Q: What does PBEsol ΔSCF on r2SCAN+rVV10 geometries give for a surface Hf atom (bonded to 6 O, and to Cl of the adsorbate; 1.6 Å below the adsorbate-free surface's top heavy atom; one of 3 alike) beside reacted Si2Cl6 (split into Cl5Si2 (on Hf and O) and Cl (on Hf)) on hydroxylated monoclinic HfO2(-111), with 2.3 terminal OH and 2.3 bridging OH per nm² (coverage 0.76 per nm²) (remark: its lab check passed, but had no case like this; its calibration, in a metal, may not carry over; other products may be lower; less sure for a transition metal in a compound)?
A: The Hf 4f7/2 BE (vs. E_vac of the adsorbate-free surface, one-point calibration to experiment) is 21.13 eV.